UZr2F12 (space group C2/m); r2SCAN+U; absolute value of the spin moment μS at the U site (SOC included): 1.62 Bohr magnetons